Calculated properties

Q: What does GW (G0W0 from LDA) give for ordered Si0.5Ge0.5O2 in Cmmm (+3% [001] uniaxial strain)?
A: The calculated band gap is 4.61 eV.

Q: What does PBE give for VWMo2Si8 in I-4m2 (remark: doubtful: the average over energy may be far from the value at the Fermi level itself, and can even change the other way)?
A: The density of states within about 0.4 eV of the Fermi level is 0.263 states/eV per atom.

Task: estimate the PBEsol result for La2NiTi3O10 in I-4m2 (+3% biaxial strain in the (110) plane, other dimensions held).
Answer: density of states within about 0.4 eV of the Fermi level 0.222 states/eV per atom, energy relative to the unstrained cell 20.59 meV/atom and mean in-plane stress, positive in tension 9.340 GPa

Q: What does PW91 give for Ag2AuBr3 in P-3m1 (remark: doubtful)?
A: The density of states within about 0.2 eV of the Fermi level is 0.038 states/eV per atom.